Within r2SCAN, N incorporated on the O sublattice in zircon-type hafnium orthosilicate (net spin 1 μB at charge 0 and 0 μB at charge -1) (remark: such barriers missed their lab check, and real ones can be far lower) is found to have a ΔE_b for electron capture, q = 0 (classical, from potential energy curves along the configuration coordinate) of 2.12 eV, a Marcus barrier for conduction-band electron capture by the 0 charge state of 1.98 eV and a Marcus activation energy for hole capture by the defect in charge state -1 of 0.09 eV.